DFT results

tantalum (Im-3m), interstitial Be diffusion by optB86b-vdW on r²SCAN geometries (remark: not checked against measurements) => formation energy of the highest transition state for Be migration, referenced to bulk Be 2.90 eV
ZrB2 (P6/mmm), Li migration by the interstitial mechanism by optB86b-vdW on r²SCAN geometries (remark: not checked against measurements; may not be converged with the cell's size) => formation energy of the highest transition state for Li migration, referenced to bulk Li 6.68 eV
tungsten disilicide (I4/mmm), interstitial Ge diffusion by r2SCAN meta-GGA (remark: not checked against measurements; may not be converged with the cell's size) => formation energy of the highest transition state for Ge migration, referenced to bulk Ge 9.55 eV